First-principles data

DFT-PBEsol predicts that TlInAsBr (Fmmm, no. 69) (+1% biaxial strain in the (100) plane) has a maximum first-shell As–neighbour separation r_max of 2.647 Å and an out-of-plane strain normal to (100) of -0.616 %.